DFT results

Within r²SCAN, Hg$_{4}$Mg$_{5}$ZnS$_{4}$Te$_{6}$ (Pm, no. 6) is found to have a calculated band gap of 0.00 eV.
Within LDA (VWN), a (110) slab of PbCl$_{2}$ (Fm$\bar{3}$m, no. 225) (thickness t = 7.3 Å) (remark: doubtful: it includes the strain energy of another functional's geometry) is found to have a surface energy of 0.31 J/m2.
InGaAl10As12 (Amm2) was studied in HSE06+D3(BJ)-ATM, where its calculated band gap equals 2.02 eV.
Within GGA-PBEsol, Ta2GaC MAX phase (P63/mmc) is found to have a density of states within about 0.2 eV of the Fermi level of 0.378 states/eV per atom.
Within GGA-PBE, a 2D sheet of PtPdS$_{4}$ (P2/m, no. 10) (2-layer slab) is found to have an ionization energy of 5.37 eV.
A (110) slab of NaCl-type BaS (thickness t = 8.9 Å) was studied in DFT-LDA, where its calculated band gap equals 1.93 eV. As measured, bulk BaS (Fm-3m) has a band gap of 3.78 eV.
Within MS2, a (110) slab of zircon-type CaCrO$_{4}$ (thickness t = 7.8 Å) (remark: doubtful) is found to have an ionization energy of 7.56 eV.
Within MEAM (force field), a (110) slab of fcc Co (thickness t = 8.6 Å) is found to have a surface energy of 2.25 J/m2. Experiment gives Co (Fm-3m) a mean surface energy of 1.95 J/m² (solid-vapour, near melting point).
A (100) slab of MgCd$_{4}$Se$_{5}$ (I$\bar{4}$m2, no. 119) (thickness t = 8.6 Å) was studied in PBE+D3(BJ) (remark: doubtful: it includes the strain energy of another functional's geometry), where its surface energy equals 0.54 J/m2.
Within SevenNet-0 (machine-learned potential), a neutral O vacancy (next to 2 Ge and 1 Si) in SiGeO$_{4}$ (Cmmm, no. 65) (relative to the pure elements, supercell of 24 atoms) is found to have a defect formation energy of 4.83 eV.
A (100) slab of rutile IrO$_{2}$ (thickness t = 11.2 Å) was studied in GGA-PBEsol, where its mean distance to the nearest neighbour equals 1.951 Å, its distance between the film's outermost nuclei equals 10.88 Å and its shortest distance between two atoms equals 1.941 Å.
A (001) slab of SiS$_{2}$ (Pa$\bar{3}$, no. 205) (thickness t = 11.4 Å) was studied in MS2 (remark: doubtful: the cells may differ in a second way, such as a distortion that only some of them made, so their differences needn't come from the stated change), where its electron affinity equals 3.32 eV.
Within revPBE, InGaAsN (I2$_{1}$2$_{1}$2$_{1}$, no. 24) (remark: doubtful: it includes the strain energy of another functional's geometry) is found to have an energy of formation of -0.06 eV/atom.
A sheet of Ga4Se3S (Cm) (4 layers) was studied in PET-OMAD-S+D3(BJ) (machine-learned potential), where its cleavage energy equals 0.49 J/m2.
Within GGA-PBE, Nb$_{3}$VO$_{8}$ (C222, no. 21) is found to have a density of states within about 0.4 eV of the Fermi level of 0.315 states/eV per atom.
F substituting for O in CaHgOS (P63mc) (under +1.6% of biaxial strain in the (0001) plane (on the ordered crystal's own axes), 25% F) was studied in HSE (remark: doubtful), where its net spin moment of the cell equals 0.118 μB and its largest spin moment on one atom equals 0.014 μB.
Within PET-MAD-S 1.6 (machine-learned potential), Pd4SiGe3 (Pm) is found to have a transverse speed of sound in a polycrystal of 2.422 km/s and an elastic Debye temperature of 321.4 K.
Within GGA-PBEsol, a (100) slab of In$_{4}$AlP$_{2}$As$_{3}$ (C2, no. 5) (thickness t = 9.4 Å) is found to have a surface energy of 0.84 J/m2.
Within PBE+D4, the (11-20) surface of wurtzite CdSe (P63mc) (10.8 Å film) is found to have a surface energy of 0.41 J/m2.
A Mo dopant on a W site in NbWSe$_{4}$ (P$\bar{6}$m2, no. 187) (1 in every 4 substituted) was studied in DFT-LDA (remark: doubtful: it includes the strain energy of another functional's geometry), where its substitution energy equals -0.50 eV.
Within DFT-LDA, a (10$\bar{1}$0) slab of Al$_{5}$GaN$_{6}$ (P31m, no. 157) (thickness t = 14.1 Å) (remark: doubtful: it includes the strain energy of another functional's geometry) is found to have a surface energy of 2.72 J/m2.
Within GGA-PBE, a (11$\bar{2}$0) slab of GaAlAsSb (P3m1, no. 156) (thickness t = 4.2 Å) is found to have a mean distance to the nearest neighbour of 2.485 Å, a distance between the film's outermost nuclei of 2.902 Å and a shortest distance between two atoms of 2.429 Å.
A (0001) slab of Mn$_{3}$Ir (P6$_{3}$/mmc, no. 194) (thickness t = 7.9 Å) was studied in r²SCAN (remark: doubtful), where its surface energy equals 2.86 J/m2.
Within GGA-PBEsol, a (11$\bar{2}$0) slab of ilmenite NaBiO$_{3}$ (R$\bar{3}$, no. 148) (thickness t = 11.2 Å) is found to have a surface energy of 0.94 J/m2.
Within PBE+D3(BJ), a 2D sheet of VOCl (Pmmn, no. 59) (number of layers: 1) is found to have a mean distance to the nearest neighbour of 2.082 Å, a height between the outermost atoms of 5.202 Å, a lattice constant a of 3.324 Å and a lattice constant b of 3.730 Å.
Within GGA-PBE, Y4Ni3PtSb4 (P-43m) is found to have an energy of formation of -0.97 eV/atom.
Within PBE+D3(BJ), a Br dopant on a Se site (site 1 of 6) in HfZrSnSe$_{6}$ (P3m1, no. 156) (1 in every 24 substituted) is found to have a substitution energy of -0.53 eV.
GaAlAs$_{2}$ (Cm, no. 8) was studied in GGA-PBEsol, where its energy of formation equals -0.36 eV/atom.
Within HSEsol, CdMnTe2 (P-3m1) is found to have a largest spin moment on one atom of 4.473 μB.
Within rev-vdW-DF2, a neutral V vacancy in MoVSeTe3 (P3m1) (24-atom cell) (remark: doubtful) is found to have a net spin moment of the cell of 0.000 μB.
Within r2SCAN+D3(BJ), a Ge dopant on an As site (site 5 of 6) in GaB$_{5}$As$_{6}$ (Cm, no. 8) (1 in every 18 substituted) is found to have a calculated widest gap near the Fermi level of 0.470 eV and a calculated gap between filled and empty levels of 0.000 eV.
A (110) slab of Ni$_{2}$GeSi (Pmm2, no. 25) (thickness t = 6.8 Å) was studied in GGA-PBE, where its density of states within about 0.2 eV of the Fermi level equals 0.348 states/eV per atom.